{"formula": "monoclinic CsZnInTe₃", "sg": "No. 15", "xc": "r²SCAN+rVV10", "density [g/cm³]": 5.12, "energy above competing phases [meV/atom]": 3, "cohesive energy [eV/atom]": 2.89}
{"formula": "monoclinic Sb₃O₃(BO₃)", "sg": "No. 4", "case": "(0 1 0) surface plane", "xc": "r²SCAN+rVV10", "surface energy [J/m2]": 0.27}
{"formula": "tetragonal LiCuO", "sg": "No. 139", "xc": "r²SCAN+U", "shear modulus [GPa]": 34, "Young's modulus [GPa]": 90}
{"formula": "orthorhombic MgNi₃O₆", "sg": "No. 65", "xc": "r2SCAN", "bulk modulus [GPa]": 222}
{"formula": "orthorhombic RbGe₃As₃", "sg": "No. 62", "xc": "r2SCAN", "bulk modulus [GPa]": 21}
{"formula": "cubic Ir₆Zn₂B", "sg": "No. 225", "xc": "r2SCAN", "formation energy [eV/atom]": -0.08}
{"formula": "tetragonal Mg₃Ta₃Au₄", "sg": "No. 123", "xc": "r2SCAN", "bulk modulus [GPa]": 121}
{"formula": "orthorhombic aluminum vanadate (AlVO₄)", "sg": "No. 63", "case": "temperature: 300", "xc": "Boltzmann equation in r²SCAN+U", "mean lattice thermal conductivity at 300 K by the Boltzmann equation in r2SCAN+U [W/(m K)]": 22.34, "lattice thermal conductivity in r2SCAN+U at 300 K in the worst direction [W/(m K)]": 19.8, "ratio of the lattice thermal conductivity in r2SCAN+U at 300 K in the best direction to that in the worst": 1.3, "mean width of the phonons, as a share of their frequency, in r2SCAN+U at 300 K [%]": 0.9, "share of the lattice thermal conductivity that is tunnelling between modes at 300 K by the Boltzmann equation in r2SCAN+U [%]": 1.65}
{"formula": "tetragonal Li₄AsSe₄I", "sg": "No. 82", "case": "spin-unpolarized", "xc": "r2SCAN", "volume [Å³/atom]": 25.3}
{"formula": "tetragonal Hg₅Zn₇S₁₂", "sg": "No. 82", "xc": "r²SCANh", "volume [Å³/atom]": 21.9}
{"formula": "tetragonal K₂NpO₄", "sg": "No. 139", "xc": "harmonic phonons (r²SCAN+U, with PBEsol+U's Born charges)", "lowest optical phonon at Γ (negative if imaginary) by r2SCAN+U [cm⁻¹]": 105, "highest phonon at Γ without the LO shift by r2SCAN+U [cm⁻¹]": 677, "lowest phonon among the waves that double the cell (negative if imaginary) by r2SCAN+U [cm⁻¹]": 29, "most imaginary phonon (negative, or 0 if there is none) by r2SCAN+U [cm⁻¹]": 0, "top of the phonon spectrum by r2SCAN+U [cm⁻¹]": 780, "mean phonon frequency by r2SCAN+U [cm⁻¹]": 257}
{"formula": "orthorhombic Rb₄PbTiO₆", "sg": "No. 38", "xc": "r²SCAN+U", "density [g/cm³]": 5.05, "energy above competing phases [meV/atom]": 30}
{"formula": "rhombohedral Rb₆BaBi₇O₂₁", "sg": "No. 148", "xc": "r2SCAN", "density [g/cm³]": 7.60, "energy above competing phases [meV/atom]": 38, "cohesive energy [eV/atom]": 3.68, "states at Fermi level [per eV per atom]": 0.11}
{"formula": "monoclinic Cu₃Ti₂O₆", "sg": "No. 12", "xc": "r²SCAN+U", "shear modulus [GPa]": 28, "Young's modulus [GPa]": 73}
{"formula": "Hf(CN2)2", "sg": "Pbcn", "xc": "r²SCAN+rVV10", "shear modulus [GPa]": 19, "Young's modulus [GPa]": 51}
{"formula": "orthorhombic HgZnTe₂", "sg": "No. 33", "xc": "r²SCAN+rVV10", "shear modulus [GPa]": 18, "Young's modulus [GPa]": 48}
{"formula": "triclinic NaAgCu₂O₄", "sg": "No. 2", "xc": "r²SCAN+U", "formation energy [eV/atom]": -0.80}
{"formula": "AcAlO3", "sg": "Pm-3m", "xc": "HSE06", "calculated least direct gap [eV]": 5.60, "calculated band gap with spin-orbit coupling [eV]": 5.43, "density [g/cm³]": 8.79, "energy above competing phases [meV/atom]": -95}
{"formula": "HfW2Re", "sg": "Fm-3m", "xc": "r2SCAN", "formation energy [eV/atom]": -0.03}
{"formula": "tetragonal ZnCo₃S₄", "sg": "No. 121", "case": "temperature: 300", "xc": "HSE06", "remark": "without scattering by spins", "lattice thermal conductivity in its best direction at 300 K by the Boltzmann equation in HSE06 [W/(m K)]": 48.75, "mean lattice thermal conductivity with one isotope of each element at 300 K by the Boltzmann equation in HSE06 [W/(m K)]": 50.85, "lattice thermal conductivity along a at 300 K by the Boltzmann equation in HSE06 [W/(m K)]": 48.75, "lattice thermal conductivity along b at 300 K by the Boltzmann equation in HSE06 [W/(m K)]": 48.75, "lattice thermal conductivity along c at 300 K by the Boltzmann equation in HSE06 [W/(m K)]": 47.15}
{"formula": "La2BiO2", "sg": "Cmcm", "case": "temperature: 300, bands: hse06, doping: 20", "xc": "Boltzmann transport in two models of scattering (r²SCAN's bands fitted to HSE06's, with spin-orbit coupling)", "two-signed Seebeck coefficient at 300 K [μV/K]": -72}
{"formula": "hexagonal samarium nitride (SmN)", "sg": "No. 186", "xc": "r2SCAN", "electronic permittivity": 6.77, "lowest optical vibration at Γ [cm⁻¹]": 135, "highest vibration at Γ, with the longitudinal shift [cm⁻¹]": 579, "mean frequency of the polar vibrations [cm⁻¹]": 230}
{"formula": "Ni5Ge3", "sg": "C2/c", "xc": "r2SCAN", "volume [Å³/atom]": 12.1}
{"formula": "monoclinic CuCoO₂", "sg": "No. 12", "xc": "r²SCAN, with a whole hole", "cross-section at the first peak of the O K edge with a whole hole [Mb]": 0.501, "first peak of the O K edge with a whole hole [eV]": 530.0, "first inflection of the O K edge with a whole hole [eV]": 529.6, "tallest peak of the O K edge with a whole hole [eV]": 538.3}
{"formula": "Bi2O3", "sg": "Ia-3", "xc": "r2SCAN", "electronic permittivity": 6.58, "lowest optical vibration [cm⁻¹]": -184, "highest vibration at Γ, with the longitudinal shift [cm⁻¹]": 517}
{"formula": "rhombohedral NaCaFe₆Ti₇TaO₂₄", "sg": "No. 146", "xc": "r²SCAN+U", "remark": "the magnetic order is undecided", "magnetic moment [μB/atom]": 0.00}
{"formula": "rhombohedral Zn₃GaAl₄", "sg": "No. 166", "xc": "r2SCAN", "volume [Å³/atom]": 15.6}
{"formula": "monoclinic La₂BeSiO₆", "sg": "No. 5", "xc": "r2SCAN", "magnetic moment [μB/atom]": 0.00}
{"formula": "Rb2K4O", "sg": "I4/mmm", "xc": "r2SCAN", "magnetic moment [μB/atom]": 0.00}
{"formula": "tetragonal CrGe₂", "sg": "No. 139", "xc": "r2SCAN", "formation energy [eV/atom]": 0.21}
{"formula": "rhombohedral Ta₂Zn₃Al₁₄Si", "sg": "No. 166", "xc": "r2SCAN", "mean ε2 of the transitions between bands from 800 to 2500 nm": 87.2, "mean absorption of a small sphere in water from 700 to 1350 nm [μm² per μm³]": 2.5, "mean absorption of a small sphere in water from 400 to 700 nm [μm² per μm³]": 8.1}
{"formula": "orthorhombic CoNiP₄", "sg": "No. 18", "xc": "PBEsol", "bulk modulus [GPa]": 174}